Calculated properties

thermal ALD process Ti(CH3CH(CH3)O)4 → SiH3N(CH3)2 for Ti5Si3 on Ti5Si3(0001) with mixed Si/Ti termination, doses: 10 Pa for 2 s then 100 Pa for 10 s, with 5 s purges by a mean-field microkinetic model on RPBE//rev-vdW-DF2 (worse than guessing on published processes) (remark: this model missed its lab check; the model has no sink for the precursor's carbon, so any that stays limits growth; no growth of Ti5Si3; that may be false, as this functional puts deposition too far uphill) -> net growth per cycle (GPC) of Si at 100 °C 0.00 atoms/nm², net growth per cycle (GPC) of Ti at 100 °C 0.00 atoms/nm², net growth per cycle (GPC) of Si at 300 °C 0.00 atoms/nm², net growth per cycle (GPC) of Ti at 300 °C 0.00 atoms/nm²
thermal ALD of TiSi2 on Si/Ti-terminated C54-TiSi2(131) (axes a < b < c) from TiCpCl3, then SiHCl3, then H2, doses: 10 Pa for 2 s then 100 Pa for 10 s then 100 Pa for 10 s, with 5 s purges by a mean-field microkinetic model on rev-vdW-DF2 (worse than guessing on published processes) (remark: this model missed its lab check; the model has no sink for the precursor's carbon, so any that stays limits growth; some by-products' volatility is assumed; no growth of TiSi2, with solid SiC favoured; that may be false, as this functional puts deposition too far uphill) -> net growth per cycle (GPC) of Si at 100 °C 0.00 atoms/nm², net growth per cycle (GPC) of Ti at 100 °C 0.00 atoms/nm², net growth per cycle (GPC) of Si at 200 °C 0.00 atoms/nm², net growth per cycle (GPC) of Ti at 200 °C 0.00 atoms/nm²